Simulation summary

Compound  Case  Theory  Remark  Result
wurtzite Al0.75Sc0.25N doped with O (6.25% of anion sites), charge-compensated by cation vacancies (2.08% of cation sites)  (0001) epitaxial film, +3% biaxial strain, alloy modeled by one Al35Sc12N45O3 SQS, polarization reversal of 48 formula units along the lowest path found without constraints  LDA  not checked against measurements  polarization reversal barrier 46.7 meV per formula unit
polar orthorhombic (Pca21) HfO2 with Sc on 6.25% of the cation sites and Mo on 3.12% of the cation sites  stress-free, one quasi-random Hf29Sc2MoO64 cell, uniform polarization reversal through the tetragonal structure  LDA  not checked against measurements  polarization reversal barrier 66.2 meV per formula unit; energy offset of the reversed-polarization state from the starting state, without dopant migration -2.1 meV per formula unit; c-axis spontaneous polarization, half the polarization change on switching 57.0 μC/cm2
HfO2 (Pca2₁) doped with Sn at 6.25% of the cation sublattice  (001) film, +2% biaxial strain, Hf30Sn2O64 SQS cell, homogeneous polarization switching via Pbcm with O crossing the cation planes  r2SCAN+rVV10  not checked against measurements  polarization reversal barrier 174.2 meV per formula unit; energy offset of the reversed-polarization state from the starting state, without dopant migration 0.2 meV per formula unit; c-axis spontaneous polarization, half the polarization change on switching 74.2 μC/cm2
Pca2₁ Hf0.5Zr0.5O2 with 6.25% Lu on cation sites, compensated by vacancies on 1.56% of O sites  (111) thin film, in-plane biaxial strain 0%, one Hf15Zr15Lu2O63 quasirandom supercell, homogeneous ferroelectric switching along the polar/spacer layer-exchange path  r²SCAN  not checked against measurements  polarization reversal barrier 49.5 meV per formula unit; energy offset of the reversed-polarization state from the starting state, without dopant migration 13.4 meV per formula unit; c-axis spontaneous polarization, half the polarization change on switching 47.5 μC/cm2
ZnO (wurtzite), Si content 4.17% of cation sites, compensating cation vacancies 4.17% of cation sites  no applied stress, one quasirandom Zn44Si2O48 supercell, lowest-energy route found for polarity inversion of 48 f.u., path unconstrained  LDA  not checked against measurements  polarization reversal barrier 41.1 meV per formula unit
polar o-ZrO2 co-doped on the cation sublattice with Mg (6.25%) and Ta (12.5%)  no applied stress, one quasirandom Zr26Ta4Mg2O64 supercell, lowest-energy route found for polarity inversion of 32 f.u., path unconstrained  r²SCAN  not checked against measurements  polarization reversal barrier 31.9 meV per formula unit
Hf0.25Zr0.75O2 (Pca2₁) doped with Si at 6.25% of the cation sublattice  no applied stress, one quasirandom Zr23Hf7Si2O64 supercell, lowest-energy route found for polarity inversion of 32 f.u., path unconstrained  LDA  not checked against measurements; a more distorted form of the stress-free polar phase is lower; the path passes a structure below both polar states  polarization reversal barrier 6.0 meV per formula unit
wurtzite AlN with Ca on 8.33% of the cation sites and Zr on 8.33% of the cation sites  (0001) film at +2% biaxial strain, one quasi-random Al40Ca4Zr4N48 cell, lowest unconstrained path found for polarization reversal in 48 formula units  r²SCAN  not checked against measurements  polarization reversal barrier 60.5 meV per formula unit
polar orthorhombic (Pca21) HfO2 with La on 6.25% of the cation sites and compensating vacancies on 1.56% of the O sites  (111) film at -2% biaxial strain, one quasi-random Hf30La2O63 cell, uniform polarization reversal through the tetragonal structure  HSE06 on r2SCAN+rVV10 geometries  not checked against measurements  polarization reversal barrier 58.4 meV per formula unit
ZnS (wurtzite), Mg content 16.7% of cation sites  no applied stress, one quasirandom Zn40Mg8S48 supercell, lowest-energy route found for polarity inversion of 48 f.u., path unconstrained  LDA  not checked against measurements  polarization reversal barrier 80.2 meV per formula unit
wurtzite-phase Al0.75Sc0.25N in which arsenic occupies 2.08% of the anion positions  no applied stress, one quasirandom Al36Sc12N47As supercell, lowest-energy route found for polarity inversion of 48 f.u., path unconstrained  PBEsol  not checked against measurements  polarization reversal barrier 65.6 meV per formula unit
charge-compensated La/Sc co-doped polar orthorhombic ZrO2 (Pca2_1) with La on 3.12% and Sc on 3.12% of cation sites and vacancies on 1.56% of O sites  no applied stress, one quasirandom Zr30LaScO63 supercell, lowest-energy route found for polarity inversion of 32 f.u., path unconstrained  HSE06 on r2SCAN+rVV10 geometries  not checked against measurements  polarization reversal barrier 26.8 meV per formula unit
ferroelectric orthorhombic (Pca2_1) Hf0.5Zr0.5O2 with 3.12% uncompensated oxygen vacancies (per O site)  (111) epitaxial film, biaxial strain of 0%, alloy modelled by one Hf16Zr16O62 SQS, spatially uniform switching via a tetragonal structure  r²SCAN  not checked against measurements  polarization reversal barrier 63.6 meV per formula unit; energy offset of the reversed-polarization state from the starting state, without dopant migration 0.9 meV per formula unit; c-axis spontaneous polarization, half the polarization change on switching 53.8 μC/cm2
polar orthorhombic (Pca21) HfO2 with Sr on 6.25% of the cation sites and compensating vacancies on 3.12% of the O sites  (001) film at +2% biaxial strain, one quasi-random Hf30Sr2O62 cell, lowest unconstrained path found for polarization reversal in 32 formula units  PBEsol  not checked against measurements; the path passes a structure below both polar states  polarization reversal barrier 25.7 meV per formula unit
polar o-HfO2 co-doped on the cation sublattice with Y (6.25%) and Nb (6.25%)  (001) thin film, in-plane biaxial strain -2%, one Hf28Y2Nb2O64 quasirandom supercell, homogeneous ferroelectric switching along the polar/spacer layer-exchange path  LDA  not checked against measurements  polarization reversal barrier 65.3 meV per formula unit; energy offset of the reversed-polarization state from the starting state, without dopant migration -1.3 meV per formula unit; c-axis spontaneous polarization, half the polarization change on switching 61.9 μC/cm2
ZrO2 (Pca2₁) doped with Sn at 6.25% of the cation sublattice  (001) epitaxial film, +2% biaxial strain, alloy modeled by one Zr30Sn2O64 SQS, polarization reversal of 32 formula units along the lowest path found without constraints  r²SCAN  not checked against measurements; the path passes a structure below both polar states; its saddle is one of uniform reversal  polarization reversal barrier 6.2 meV per formula unit